With RPBE ΔSCF on r²SCAN+rVV10 geometries, we obtain for a surface Ta atom (bonded to 5 N, and to C of the adsorbate; 0.3 Å below the adsorbate-free surface's top heavy atom; one of 2 alike) beside intact adsorbed Mo(CO)6 on adsorbate-free cubic-phase TaN(100) with structural distortion (surface coverage 0.65 nm⁻²) (remark: its lab check passed, but had no case like this; the thin slab distorts; the surface is metastable, as it has a lower form; the slab is probably too thin, so it may be 0.4 eV off) a Ta 4f7/2 binding energy shift relative to the substrate peak of -0.54 eV.